Relaxed structures from a DFT study of interstitial F at the Ga core of the perfect 60° dislocation in GaAs (F-43m)

They can include metastable forms and reference structures, such as a clean host or a free molecule. Learned potentials proposed many of the starting structures, and made any amorphous part.

The defect in the dipole's cell (As288FGa288, charge +3), relaxed in r2SCAN:
577
Lattice="18.9511 -19.7375 -0.8986 22.6495 19.7375 0.508 0 0 16.0337" pbc="T T T"
As 23.004 -3.716 0.001
Ga 18.332 -2.875 -0.016
Ga 25.312 -2.885 -0.003
Ga 23.18 -6.18 0.134
As 16.09 -3.749 0.076
As 20.648 -16.858 0.215
Ga 23.028 -16.023 0.208
As 23.191 -13.558 0.237
As 25.607 -10.278 0.227
Ga 20.931 -9.455 0.22
As 20.872 -6.993 0.157
As 27.955 -6.932 0.201
Ga 16.27 -6.189 0.218
As 30.338 -3.463 0.166
Ga 16.132 -16.03 0.276
As 16.28 -13.577 0.333
Ga 25.556 -12.768 0.25
Ga 18.586 -12.739 0.268
As 18.626 -10.283 0.268
Ga 27.954 -9.451 0.267
Ga 30.301 -6.023 0.264
Ga 14.077 -9.475 0.388
As 14.012 -7.053 0.389
Ga 11.642 -3.009 0.408
As 11.134 -0.637 0.38
As 11.79 -10.278 0.518
Ga 32.864 -2.78 0.505
Ga 9.476 -6.363 0.622
As 7.162 -7.045 0.73
As 40.433 -0.436 0.668
As 33.492 -0.338 0.739
Ga 35.931 0.45 0.703
As 9.469 -3.982 0.752
Ga 5.171 -2.851 0.882
As 36.464 2.874 0.853
Ga 32.234 3.991 0.987
Ga 34.459 7.058 0.967
As 5.707 -0.437 1.077
Ga 8.13 0.338 1.068
Ga 1.202 0.445 1.051
As 8.821 2.746 1.138
As 32.141 6.374 1.069
As 29.925 3.319 1.17
As 11.314 6 1.248
Ga 27.552 7.087 1.242
Ga 29.814 10.286 1.168
Ga 11.354 3.451 1.263
Ga 13.649 6.918 1.323
As 13.657 9.438 1.272
As 27.52 9.504 1.262
Ga 16 10.263 1.347
Ga 25.329 13.594 1.344
Ga 25.441 3.746 1.404
As 18.402 6.151 1.405
As 25.309 6.189 1.352
Ga 20.707 6.981 1.401
As 20.667 9.443 1.376
Ga 22.97 10.282 1.352
As 23.027 12.74 1.384
As 16.065 12.753 1.353
Ga 18.423 13.551 1.399
As 25.505 16.045 1.427
As 14.44 -0.536 1.539
As 16.249 2.835 1.458
As 23.207 2.86 1.498
Ga 18.552 3.686 1.487
As 18.625 16.018 1.462
Ga 20.999 16.863 1.47
Ga 29.829 1.035 1.597
As 28.098 -0.492 1.674
As 21.352 -0.441 1.738
Ga 16.672 0.39 1.66
Ga 23.607 0.421 1.714
As 19.512 -3.714 2.012
Ga 21.791 -2.881 1.975
As 26.596 -3.678 2.058
Ga 14.927 -2.918 2.06
Ga 28.972 -2.87 2.118
Ga 19.543 -16.019 2.226
Ga 22.044 -12.734 2.242
As 22.094 -10.269 2.228
Ga 24.425 -9.461 2.222
As 17.421 -7.009 2.224
As 24.385 -6.984 2.155
Ga 19.702 -6.17 2.152
Ga 26.714 -6.161 2.183
As 17.207 -16.88 2.267
As 19.714 -13.561 2.267
As 29.118 -10.325 2.291
Ga 17.49 -9.456 2.277
As 31.477 -6.9 2.304
Ga 15.195 -12.721 2.352
As 15.205 -10.288 2.379
Ga 12.873 -6.26 2.409
As 12.742 -3.848 2.395
Ga 10.643 -9.514 2.545
Ga 33.855 -6.142 2.454
As 34.026 -3.652 2.507
As 10.614 -7.117 2.602
Ga 36.463 -2.868 2.574
As 36.988 -0.435 2.695
Ga 39.369 0.424 2.68
Ga 6.073 -6.203 2.757
Ga 8.46 -3.085 2.795
Ga 32.959 0.75 2.846
As 6.16 -3.773 2.864
Ga 35.492 3.807 2.882
F 30.987 0.536 3.003
As 33.18 3.136 3.011
As 35.55 6.225 2.955
As 9.044 -0.72 3.096
As 2.272 -0.411 3.051
Ga 4.649 0.441 3.078
As 5.205 2.866 3.11
Ga 7.653 3.622 3.137
Ga 31 7.124 3.101
As 7.76 6.112 3.161
As 28.71 6.345 3.239
Ga 10.139 6.885 3.232
As 30.967 9.523 3.151
As 12.665 2.708 3.306
Ga 28.733 3.946 3.259
As 24.11 9.457 3.349
Ga 12.488 10.306 3.256
Ga 26.389 10.312 3.282
As 26.424 12.747 3.333
Ga 13.144 0.243 3.423
As 26.591 2.907 3.416
Ga 14.985 3.637 3.419
As 14.877 6.12 3.351
As 21.879 6.159 3.41
Ga 17.203 6.963 3.395
Ga 24.156 7.008 3.362
As 17.178 9.441 3.361
Ga 19.505 10.261 3.38
As 19.571 12.728 3.401
Ga 21.899 13.565 3.397
Ga 24.433 16.894 3.445
As 19.763 2.857 3.516
Ga 22.037 3.703 3.49
As 22.099 16.025 3.467
As 17.892 -0.442 3.711
Ga 20.154 0.411 3.703
Ga 27.035 0.491 3.707
As 24.813 -0.439 3.759
As 23.01 -3.71 4.009
Ga 18.333 -2.875 3.992
Ga 25.319 -2.878 4.018
Ga 23.183 -6.175 4.144
As 16.091 -3.748 4.085
As 20.648 -16.857 4.224
Ga 23.028 -16.023 4.217
As 23.192 -13.558 4.246
As 25.608 -10.278 4.237
Ga 20.933 -9.452 4.229
As 20.874 -6.99 4.165
As 27.958 -6.931 4.212
Ga 16.27 -6.189 4.227
As 30.346 -3.458 4.203
Ga 16.14 -16.029 4.286
As 16.284 -13.576 4.344
Ga 25.556 -12.768 4.259
Ga 18.589 -12.737 4.278
As 18.628 -10.281 4.277
Ga 27.955 -9.451 4.277
Ga 30.303 -6.017 4.281
Ga 14.075 -9.475 4.397
As 14.013 -7.053 4.398
Ga 11.642 -3.008 4.416
As 11.134 -0.636 4.389
As 11.789 -10.28 4.527
Ga 32.895 -2.772 4.505
Ga 9.476 -6.362 4.632
As 7.162 -7.044 4.739
As 40.432 -0.434 4.682
Ga 36.006 0.439 4.745
As 9.469 -3.982 4.761
As 33.62 -0.369 4.829
Ga 5.17 -2.851 4.891
As 36.48 2.872 4.864
Ga 34.455 7.054 4.98
As 5.706 -0.436 5.086
Ga 8.129 0.338 5.077
Ga 1.201 0.445 5.061
As 8.82 2.746 5.147
Ga 32.131 3.994 5.067
As 32.138 6.376 5.082
As 29.901 3.137 5.197
Ga 29.815 10.287 5.178
Ga 11.354 3.451 5.272
As 11.314 6 5.257
Ga 13.649 6.918 5.332
Ga 27.553 7.095 5.267
As 13.657 9.438 5.282
As 27.519 9.511 5.274
Ga 25.442 3.741 5.424
As 18.402 6.151 5.413
As 25.311 6.187 5.361
Ga 20.707 6.982 5.41
As 20.667 9.444 5.385
Ga 16 10.264 5.356
Ga 22.97 10.282 5.361
As 23.027 12.74 5.393
As 16.064 12.753 5.366
Ga 18.423 13.552 5.408
Ga 25.329 13.594 5.353
As 25.504 16.046 5.436
As 14.44 -0.536 5.548
As 16.249 2.835 5.466
As 23.207 2.858 5.508
Ga 18.552 3.686 5.495
As 18.625 16.018 5.475
Ga 20.998 16.865 5.48
As 21.359 -0.44 5.745
As 28.282 -0.361 5.743
Ga 16.673 0.39 5.669
Ga 23.617 0.419 5.727
As 19.513 -3.714 6.02
Ga 21.793 -2.881 5.983
Ga 30.284 0.894 6.016
As 26.601 -3.662 6.064
Ga 14.927 -2.918 6.069
Ga 28.944 -2.78 6.119
Ga 19.544 -16.019 6.237
As 22.096 -10.267 6.237
Ga 24.427 -9.456 6.23
As 17.421 -7.009 6.232
As 24.389 -6.978 6.164
Ga 19.702 -6.17 6.16
Ga 26.717 -6.145 6.19
As 17.21 -16.88 6.279
As 19.715 -13.561 6.277
Ga 22.046 -12.733 6.251
As 29.118 -10.324 6.3
Ga 17.489 -9.457 6.285
As 31.477 -6.899 6.317
Ga 15.189 -12.725 6.36
As 15.203 -10.291 6.387
Ga 12.873 -6.259 6.418
As 12.742 -3.848 6.403
Ga 33.853 -6.137 6.467
As 34.017 -3.651 6.528
Ga 10.642 -9.514 6.554
As 10.614 -7.117 6.61
Ga 36.456 -2.872 6.587
As 37.015 -0.446 6.739
Ga 39.381 0.421 6.707
Ga 6.073 -6.202 6.766
Ga 8.46 -3.085 6.804
Ga 32.573 0.731 6.793
As 6.159 -3.773 6.872
Ga 35.474 3.795 6.883
As 33.184 3.082 7.008
As 35.546 6.216 6.962
As 9.043 -0.72 7.104
As 2.269 -0.411 7.063
Ga 4.647 0.441 7.088
As 5.205 2.866 7.119
Ga 7.653 3.623 7.146
Ga 30.995 7.127 7.11
Ga 28.754 3.926 7.206
As 7.76 6.112 7.17
As 28.713 6.329 7.249
Ga 10.139 6.886 7.24
As 30.966 9.525 7.162
As 12.665 2.708 7.314
Ga 12.487 10.307 7.266
Ga 26.388 10.315 7.294
As 26.424 12.749 7.343
Ga 13.143 0.244 7.43
As 26.598 2.916 7.43
Ga 14.985 3.637 7.427
As 14.876 6.121 7.36
As 21.878 6.159 7.419
Ga 17.202 6.964 7.404
Ga 24.157 7.008 7.369
As 17.178 9.441 7.37
As 24.11 9.458 7.357
Ga 19.505 10.262 7.389
As 19.57 12.729 7.411
Ga 21.898 13.565 7.405
As 19.762 2.857 7.524
Ga 22.036 3.704 7.497
As 22.098 16.025 7.477
Ga 24.432 16.895 7.454
As 17.893 -0.442 7.718
Ga 20.157 0.411 7.71
Ga 27.047 0.498 7.699
As 24.825 -0.433 7.767
As 23.011 -3.708 8.017
Ga 18.332 -2.875 8
Ga 25.319 -2.871 8.021
As 16.09 -3.749 8.092
As 20.649 -16.858 8.235
Ga 23.028 -16.023 8.227
As 25.608 -10.275 8.245
Ga 20.933 -9.452 8.237
As 20.875 -6.99 8.174
As 27.958 -6.925 8.218
Ga 16.27 -6.19 8.235
Ga 23.183 -6.173 8.151
As 30.334 -3.441 8.196
Ga 16.128 -16.033 8.292
As 23.192 -13.557 8.255
Ga 25.557 -12.766 8.268
Ga 18.585 -12.739 8.286
As 18.627 -10.282 8.285
Ga 27.955 -9.446 8.284
Ga 30.298 -6.001 8.285
As 16.28 -13.579 8.351
Ga 14.073 -9.477 8.405
As 14.012 -7.055 8.406
Ga 11.642 -3.008 8.424
As 11.133 -0.637 8.396
As 11.788 -10.285 8.535
Ga 32.868 -2.743 8.516
Ga 9.476 -6.362 8.64
As 7.162 -7.043 8.748
As 40.437 -0.438 8.704
Ga 35.908 0.446 8.723
As 9.469 -3.982 8.769
As 33.492 -0.319 8.764
Ga 5.171 -2.851 8.9
As 36.466 2.867 8.867
Ga 32.141 3.974 9.036
Ga 34.448 7.049 8.985
As 5.707 -0.436 9.095
Ga 8.129 0.338 9.086
Ga 1.204 0.444 9.077
As 32.134 6.361 9.086
As 8.82 2.746 9.155
As 29.905 3.117 9.174
Ga 29.813 10.288 9.187
Ga 11.354 3.452 9.28
As 11.314 6 9.265
Ga 13.649 6.918 9.341
Ga 27.556 7.088 9.267
As 13.657 9.439 9.29
As 27.519 9.506 9.282
Ga 25.441 3.746 9.425
As 18.401 6.151 9.421
As 25.311 6.191 9.369
Ga 20.706 6.982 9.417
As 20.666 9.444 9.393
Ga 16 10.265 9.367
Ga 22.969 10.282 9.369
As 23.027 12.74 9.401
As 16.064 12.754 9.377
Ga 18.422 13.551 9.419
Ga 25.328 13.596 9.361
As 25.504 16.047 9.445
As 16.248 2.835 9.473
As 23.206 2.86 9.516
Ga 18.551 3.686 9.503
As 18.622 16.017 9.489
Ga 20.996 16.863 9.491
As 14.438 -0.537 9.554
Ga 16.67 0.39 9.674
Ga 23.618 0.421 9.727
As 21.359 -0.439 9.752
As 28.272 -0.362 9.755
As 19.512 -3.714 10.028
Ga 21.792 -2.88 9.989
As 26.599 -3.661 10.069
Ga 14.926 -2.919 10.076
Ga 28.943 -2.777 10.123
Ga 30.259 0.902 10.081
Ga 19.54 -16.021 10.244
As 22.095 -10.267 10.245
Ga 24.426 -9.456 10.238
As 17.421 -7.01 10.241
As 24.388 -6.978 10.172
Ga 19.701 -6.17 10.168
Ga 26.716 -6.143 10.196
As 17.203 -16.883 10.284
As 19.713 -13.562 10.284
Ga 22.044 -12.733 10.259
As 29.118 -10.322 10.307
Ga 17.488 -9.458 10.293
As 31.475 -6.893 10.32
Ga 15.186 -12.727 10.366
As 15.202 -10.292 10.395
Ga 12.872 -6.261 10.425
As 12.741 -3.849 10.411
Ga 33.85 -6.126 10.473
As 34.008 -3.637 10.53
Ga 10.641 -9.517 10.56
As 10.614 -7.119 10.618
Ga 36.443 -2.864 10.594
As 36.953 -0.431 10.723
Ga 39.343 0.422 10.706
Ga 6.073 -6.202 10.775
Ga 8.461 -3.085 10.812
Ga 32.556 0.729 10.813
As 6.16 -3.773 10.881
Ga 35.466 3.793 10.886
As 33.175 3.081 11.005
As 35.543 6.213 10.968
As 9.044 -0.72 11.112
As 2.275 -0.413 11.074
Ga 4.65 0.441 11.098
As 5.206 2.866 11.128
Ga 30.996 7.122 11.109
Ga 7.653 3.623 11.154
Ga 28.758 3.912 11.185
As 7.76 6.113 11.178
As 28.716 6.318 11.25
Ga 10.14 6.887 11.248
As 30.965 9.522 11.168
As 12.665 2.708 11.322
Ga 12.487 10.312 11.272
Ga 26.387 10.317 11.297
As 26.424 12.75 11.35
Ga 13.144 0.243 11.439
As 26.596 2.916 11.432
Ga 14.985 3.636 11.435
As 14.877 6.12 11.368
As 21.877 6.161 11.426
Ga 17.203 6.963 11.412
Ga 24.154 7.009 11.375
As 17.178 9.44 11.379
As 24.109 9.459 11.366
Ga 19.506 10.261 11.398
As 19.572 12.727 11.42
Ga 21.899 13.564 11.415
As 19.76 2.858 11.531
Ga 22.034 3.705 11.503
As 22.099 16.023 11.486
Ga 24.433 16.893 11.463
As 17.886 -0.444 11.723
Ga 20.146 0.411 11.71
Ga 27.033 0.498 11.697
As 24.814 -0.434 11.773
As 23.008 -3.709 12.024
Ga 18.331 -2.876 12.008
Ga 25.315 -2.872 12.023
As 16.089 -3.75 12.101
As 20.645 -16.858 12.242
Ga 23.026 -16.024 12.234
Ga 20.932 -9.453 12.245
As 20.874 -6.991 12.182
As 27.956 -6.927 12.225
Ga 16.269 -6.191 12.243
Ga 23.182 -6.175 12.159
As 30.329 -3.446 12.203
Ga 16.129 -16.033 12.298
As 23.191 -13.558 12.263
Ga 25.556 -12.767 12.276
Ga 18.584 -12.739 12.294
As 18.626 -10.283 12.293
As 25.607 -10.277 12.253
Ga 27.954 -9.447 12.292
Ga 30.296 -6.006 12.292
As 16.279 -13.579 12.358
Ga 14.073 -9.478 12.412
As 14.011 -7.056 12.414
Ga 11.642 -3.009 12.433
As 11.135 -0.637 12.405
As 11.787 -10.285 12.542
Ga 32.856 -2.75 12.525
Ga 9.476 -6.363 12.647
As 40.423 -0.435 12.699
Ga 35.895 0.448 12.74
As 7.162 -7.046 12.756
As 9.469 -3.982 12.777
As 33.468 -0.32 12.788
Ga 5.172 -2.851 12.908
As 36.465 2.867 12.87
Ga 32.14 3.981 13.026
Ga 34.449 7.049 12.99
As 5.71 -0.437 13.103
Ga 8.131 0.338 13.094
Ga 1.195 0.444 13.079
As 32.134 6.365 13.091
As 8.821 2.746 13.164
As 29.907 3.114 13.172
Ga 29.815 10.285 13.194
Ga 11.355 3.452 13.288
As 11.314 6 13.273
Ga 13.65 6.918 13.348
Ga 27.551 7.094 13.259
As 13.657 9.439 13.296
As 27.518 9.509 13.285
Ga 25.441 3.747 13.427
As 18.402 6.15 13.43
As 25.309 6.191 13.375
Ga 20.706 6.981 13.426
As 20.667 9.443 13.402
Ga 15.999 10.266 13.373
Ga 22.97 10.281 13.377
As 23.028 12.739 13.41
As 16.063 12.757 13.38
Ga 18.421 13.554 13.425
Ga 25.329 13.594 13.37
As 16.248 2.835 13.482
As 23.205 2.863 13.522
Ga 18.551 3.685 13.511
As 18.619 16.02 13.491
As 25.506 16.045 13.453
Ga 20.993 16.864 13.497
As 14.44 -0.537 13.564
As 28.259 -0.37 13.749
Ga 16.672 0.39 13.684
Ga 23.585 0.42 13.716
As 21.336 -0.444 13.752
As 19.51 -3.716 14.036
Ga 21.789 -2.883 13.996
As 26.595 -3.666 14.075
Ga 14.927 -2.918 14.085
Ga 28.936 -2.787 14.126
Ga 30.231 0.908 14.098
Ga 24.426 -9.458 14.246
As 17.419 -7.011 14.249
As 24.387 -6.98 14.18
Ga 19.7 -6.172 14.177
Ga 26.715 -6.149 14.205
As 17.201 -16.882 14.293
Ga 19.539 -16.02 14.252
As 19.712 -13.562 14.292
Ga 22.043 -12.734 14.267
As 22.095 -10.268 14.253
As 29.118 -10.324 14.315
Ga 17.488 -9.458 14.301
As 31.477 -6.9 14.324
Ga 15.188 -12.726 14.375
As 15.202 -10.292 14.403
Ga 12.872 -6.261 14.434
As 12.742 -3.849 14.419
Ga 33.852 -6.133 14.48
As 34.009 -3.642 14.533
Ga 10.642 -9.516 14.568
As 10.614 -7.119 14.626
Ga 36.447 -2.869 14.601
As 36.966 -0.435 14.723
Ga 39.353 0.423 14.711
Ga 6.074 -6.203 14.782
Ga 8.461 -3.085 14.82
Ga 32.54 0.745 14.839
As 6.16 -3.774 14.89
Ga 35.486 3.796 14.892
As 33.19 3.082 14.989
As 35.543 6.217 14.976
As 9.045 -0.721 15.121
As 2.272 -0.412 15.076
Ga 4.649 0.441 15.103
As 5.205 2.866 15.135
Ga 30.998 7.121 15.115
Ga 7.653 3.623 15.162
Ga 28.742 3.937 15.162
As 7.76 6.112 15.186
As 28.708 6.336 15.247
As 30.966 9.52 15.178
As 12.665 2.708 15.331
Ga 10.139 6.885 15.256
Ga 12.488 10.306 15.279
Ga 26.389 10.312 15.306
Ga 13.144 0.243 15.448
As 26.595 2.914 15.44
Ga 14.985 3.637 15.444
As 14.877 6.12 15.376
As 21.878 6.159 15.436
Ga 17.203 6.963 15.42
Ga 24.156 7.008 15.384
As 17.178 9.441 15.385
As 24.11 9.458 15.375
Ga 19.505 10.261 15.405
As 19.571 12.728 15.426
As 26.425 12.747 15.359
Ga 21.899 13.564 15.422
As 19.761 2.857 15.541
Ga 22.035 3.704 15.512
As 22.1 16.024 15.491
Ga 24.433 16.894 15.47
Ga 26.948 0.479 15.645
As 17.89 -0.443 15.736
Ga 20.152 0.411 15.726
As 24.753 -0.454 15.76
